Computed values

| Formula | Space group | System | Method | Remark | Result |
|---|---|---|---|---|---|
| GeSb2Te4 | R-3m, #166 | - | PBEsol | - | mean density of states in a window of roughly ±0.2 eV centred on EF 0.323 states/eV per atom |
| PtNiS2 | P-3m1, #164 | - | LAK | - | mean density of states in a window of roughly ±0.2 eV centred on EF 0.589 states/eV per atom; mean carrier speed at the Fermi energy 3.341 10⁵ m/s |
| NbLuSe6 | - | 2D sheet | WC | - | mean density of states in a window of roughly ±0.2 eV centred on EF 0.247 states/eV per atom |
| SnAgLi2 | F-43m, #216 | at 10 GPa | LDA | - | mean density of states in a window of roughly ±0.2 eV centred on EF 0.230 states/eV per atom; mean carrier speed at the Fermi energy 10.98 10⁵ m/s |
| GaMgCu4 | P-6m2, #187 | at 10 GPa | PBEsol | - | mean density of states in a window of roughly ±0.2 eV centred on EF 0.214 states/eV per atom |
| Cu3Ir3Ta2 | P-4m2, #115 | at 15 GPa | PBEsol | - | mean density of states in a window of roughly ±0.2 eV centred on EF 0.699 states/eV per atom |
| RuNbO4 | Cmmm | - | PBE | - | mean density of states in a window of roughly ±0.2 eV centred on EF 0.567 states/eV per atom; DOS spin polarization near EF -44.87 %; isotropic shear modulus μ (Hill approximation) 78.76 GPa; Hill-averaged Young's modulus 211.9 GPa; largest single-site spin moment (m_max) 0.623 μ_B; ν_VRH 0.345 |
| TaNbVN3 | P-6 | -4.5% biaxial strain in the (0001) plane, other dimensions held | revTPSS | doubtful: the k-mesh, or the interpolation on it, may be too coarse | mean density of states in a window of roughly ±0.2 eV centred on EF 0.187 states/eV per atom |
| MoHfSe3Te | P3m1, #156 | +2.25% shear strain between [11-20] and [0001] | optB88-vdW | - | mean density of states in a window of roughly ±0.2 eV centred on EF 0.308 states/eV per atom; E(ε) − E(0) 0.263 meV atom⁻¹; shear stress σs 0.159 GPa |
| Sn2NiCu4Ag | Pm, #6 | +1.6% biaxial strain in the (010) plane, other dimensions held | PBEsol | - | mean density of states in a window of roughly ±0.2 eV centred on EF 0.352 states/eV per atom; E(ε) − E(0) 5.346 meV atom⁻¹; mean in-plane normal stress in the tension-positive convention 3.898 GPa |
| Co3WGeSi3 | R3, #146 | - | PBE | - | mean density of states in a window of roughly ±0.2 eV centred on EF 0.760 states/eV per atom |
| Fe3TiN | Pm-3m, #221 | - | rSCAN | doubtful | mean density of states in a window of roughly ±0.2 eV centred on EF 0.870 states/eV per atom; DOS spin polarization near EF -70.46 %; largest single-site spin moment (m_max) 2.161 μ_B |
| NiFeO2 | P4/mmm, #123 | - | r2SCAN | - | mean density of states in a window of roughly ±0.2 eV centred on EF 0.617 states/eV per atom; mean carrier speed at the Fermi energy 1.535 10⁵ m/s; DOS spin polarization near EF -100 %; largest single-site spin moment (m_max) 3.780 μ_B |
| Sc4TiN4P | Cm | -3% biaxial strain in the (100) plane | PBEsol | - | mean density of states in a window of roughly ±0.2 eV centred on EF 0.208 states/eV per atom; mean in-plane normal stress in the tension-positive convention -12.39 GPa |
| Ta2VTi2C5 | R-3m, #166 | +1.5% biaxial strain in the (0001) plane | PBEsol | - | mean density of states in a window of roughly ±0.2 eV centred on EF 0.367 states/eV per atom |
| Zr2N | P42/mnm, #136 | -1.5% biaxial strain in the (001) plane | PW91 | - | mean density of states in a window of roughly ±0.2 eV centred on EF 0.522 states/eV per atom |
| ReSb4 | P-1 | - | PBE | - | mean density of states in a window of roughly ±0.2 eV centred on EF 0.343 states/eV per atom |
| ScN | Fm-3m, #225 | on the lattice of TiN | PBE | - | mean density of states in a window of roughly ±0.2 eV centred on EF 0.038 states/eV per atom |
| TiN | Fm-3m, #225 | on the lattice of ScN | LAK | - | mean density of states in a window of roughly ±0.2 eV centred on EF 0.557 states/eV per atom; mean carrier speed at the Fermi energy 5.716 10⁵ m/s |
| GaSe | Fm-3m, #225 | - | r2SCAN | - | mean density of states in a window of roughly ±0.2 eV centred on EF 0.402 states/eV per atom; mean carrier speed at the Fermi energy 9.839 10⁵ m/s |
| Pt3IrAl4 | R3 | +2% uniaxial strain along [0001] | r²SCAN+rVV10 | - | mean density of states in a window of roughly ±0.2 eV centred on EF 0.447 states/eV per atom; E(ε) − E(0) 3.542 meV atom⁻¹; uniaxial stress (tension positive) 3.922 GPa |
| Hf3CN2 | P-3m1 | - | optB88-vdW | - | mean density of states in a window of roughly ±0.2 eV centred on EF 0.258 states/eV per atom |
| CoRuMoNb | Pmmm, #47 | - | PBE | - | mean density of states in a window of roughly ±0.2 eV centred on EF 1.100 states/eV per atom; mean carrier speed at the Fermi energy 4.296 10⁵ m/s |
| TaCrSe4 | Cmmm, #65 | - | PBEsol | - | mean density of states in a window of roughly ±0.2 eV centred on EF 0.429 states/eV per atom; DOS spin polarization near EF 55.40 %; largest single-site spin moment (m_max) 2.567 μ_B |